Sr3Ni2O12P2 (space group C2/m, No. 12) by r2SCAN+U => formation energy -2.42 eV per atom
Ta2Co2K4O11 (space group R-3m, No. 166) by r2SCAN+U => formation energy -2.13 eV per atom
Mn3Ni2O8 (space group C2/m, No. 12) by r2SCAN+U => formation energy -1.67 eV per atom
EuOF (space group P4/nmm, No. 129) by r2SCAN => formation energy -3.62 eV per atom
MgHfS2 (space group P63/mmc) by r2SCAN => formation energy -1.53 eV per atom
Lu4Mn (space group P-3m1) by r2SCAN => formation energy 0.12 eV per atom
MnKCl3 (space group R-3c, No. 167) by r2SCAN+U => formation energy -1.90 eV per atom [expt.: MnKCl3 (phase not stated): formation enthalpy -223.4 kcal/mol (298 K, solution calorimetry)]
Si (space group P21/m, No. 11) by r2SCAN => formation energy 0.06 eV per atom
H3AsO4 (space group P1, No. 1), nonmagnetic calculation by r2SCAN+rVV10 => formation energy -1.14 eV per atom [expt.: H3AsO4 (phase not stated): formation enthalpy -906.3 kJ/mol (298 K)]
Re2C (space group P63/mmc) by r2SCAN => formation energy -0.09 eV per atom
SnNi4AsP2 (space group Pmn21, No. 31) by r2SCAN => formation energy -0.39 eV per atom
InNaTeSe (space group I212121, No. 24) by HSEsol => formation energy -0.80 eV per atom